{"compound": "GaGe2Rh", "space_group": "Cmcm, No. 63", "method": "r²SCAN", "electric field gradient (EFG) Vzz at rhodium nuclei [×10²¹ V/m²]": 0.90, "EFG asymmetry parameter η at the Rh site": 0.76, "electric field gradient (EFG) Vzz at gallium nuclei [×10²¹ V/m²]": 12.8, "EFG asymmetry parameter η at the Ga site": 0.63, "absolute value of the nuclear quadrupole coupling constant of gallium [MHz]": 52.9, "highest nuclear quadrupole resonance frequency of gallium [MHz]": 28.2}
{"compound": "AuBa2Ge3Pd4", "space_group": "P-4m2, No. 115", "method": "r²SCAN", "N_5d(EF) of Ba in states/(eV·Ba atom)": 0.47, "N_4d(EF) of Pd in states/(eV·Pd atom)": 0.27, "N_5d(EF) of Au in states/(eV·Au atom)": 0.10, "N_4s(EF) of Ge in states/(eV·Ge atom)": 0.041, "N_4p(EF) of Ge in states/(eV·Ge atom)": 0.72}
{"compound": "In2S3", "space_group": "Cm, No. 8", "method": "r2SCAN+rVV10", "average In Bader charge [e]": 1.39, "average S Bader charge [e]": -0.93}
{"compound": "GaLa3Pd12", "space_group": "P4/mmm, No. 123", "method": "r²SCAN", "average La Bader charge [e]": 1.47, "average Pd Bader charge [e]": -0.42, "average Ga Bader charge [e]": 0.66}